Q: What does rev-vdW-DF2 give for aniline adsorbed on Mo(110), with half a layer of O in threefold hollows (2×1) (associative (non-dissociative) adsorption at 0.89 nm⁻²)?
A: The shortest interfacial N-Mo bond, adsorbate N to substrate Mo is 2.39 Å.